DFT results

hydroxylated monoclinic ZrO2(-111), with 4.5 bridging OH per nm², reaction C3H9OSi* + H2 → C3H10OSi + H* at a full inhibitor layer of (dimethylamino)trimethylsilane (bound by SiMe3(NMe2) + H* → SiC3H9* + C2H7N; 3.0 per nm²), 1.33 nm² cell
functional: r²SCAN+rVV10
interatomic distance across the newly formed H–Zr bond in the relaxed product: 1.99 angstrom